{"formula": "In3SbTe2", "sg": "Immm", "xc": "r2SCAN+SOC", "DOS within ~0.2 eV of EF [states/eV per atom]": 0.279}